Calculated properties

Task: estimate the DFT (PBEsol) result for Y6WSe12 (space group R-3).
Answer: formation energy from the elements -1.44 eV/atom

Q: What does DFT (r2SCAN) give for the Mn-Fe-Ga compound MnFe2Ga (space group P4/mmm) (remark: not the ground state; doubtful: it includes the strain energy of another functional's geometry)?
A: The formation energy from the elements is -0.04 eV/atom.

Q: What does SCAN give for hexagonal CsVCl3 (remark: doubtful: it includes the strain energy of another functional's geometry)?
A: The formation energy from the elements is -2.02 eV/atom.

Task: estimate the DFT (r2SCAN) result for AgCuHgHfS4 (space group I-4).
Answer: formation energy from the elements -0.74 eV/atom

Q: What does DFT (PBEsol) give for the lead tin cadmium telluride Pb3SnCd2Te6 (space group P-3m1) (P-3m1 order with 17% unlike pairs)?
A: The formation energy from the elements is -0.32 eV/atom.

Q: What does PBE+U give for CoZn2Se2O9 (space group P21/m)?
A: The formation energy from the elements is -1.34 eV/atom.

Q: What does BLYP+D3(BJ) give for C16H48Ge4In2P2 (space group P-1) (remark: doubtful: it includes the strain energy of another functional's geometry)?
A: The formation energy from the elements is -0.14 eV/atom.

Task: estimate the PET-OMat-S (machine-learned potential) result for Nb5CN4 (space group R-3m).
Answer: formation energy from the elements -0.85 eV/atom

Q: What does PET-MAD-S 1.6+D3(BJ) (machine-learned potential) give for FrK2AgAu2As2 (space group C2/m)?
A: The formation energy from the elements is -0.52 eV/atom.

Q: What does r²SCAN+rVV10 give for ordered Zr1.5Ti0.5TaGe2 (space group Amm2)?
A: The formation energy from the elements is -0.77 eV/atom.

Task: estimate the DFT (LDA) result for Hf3NbCN2 (space group Imm2) (remark: doubtful: it includes the strain energy of another functional's geometry).
Answer: formation energy from the elements -1.40 eV/atom

Task: estimate the hybrid DFT (HSE06) result for the ruthenium silicide Ru8Si (space group I4/mmm).
Answer: formation energy from the elements -0.01 eV/atom